Simulation summary

Q: What does r2SCAN+rVV10 give for the reaction O-H* + TiBr4 → O-TiBr3* + HBr at a full inhibitor layer of (dimethylamino)trimethylsilane (bound by SiMe3(NMe2) + H* → SiC3H9* + C2H7N; 2.8 per nm²) on non-crystalline SiO2 with 4.1 surface OH groups per square nanometer (A = 1.45 nm² per cell) (remark: one patch of a glass that a learned potential made; the slab has a lower form)?
A: The transition-state H–Br distance (reacting atoms) is 1.53 angstrom, the transition-state Ti–O distance (reacting atoms) is 1.93 angstrom, the transition-state O–H distance (reacting atoms) is 1.46 angstrom and the transition-state Ti–Br distance (reacting atoms) is 3.06 angstrom.